Calculated properties

Calculations on SiH$_2$I$_2$ adsorbed on freestanding monolayer h-BN (non-dissociative adsorption, θ = 0.74 nm⁻²) with r2SCAN+rVV10 yield a closest nonbonded contact between adsorbate I and surface B of 3.69 angstrom, a largest change in I-Si bond length on adsorption of 0.003 angstrom and a largest change in Si-H bond length on adsorption of 0.002 angstrom.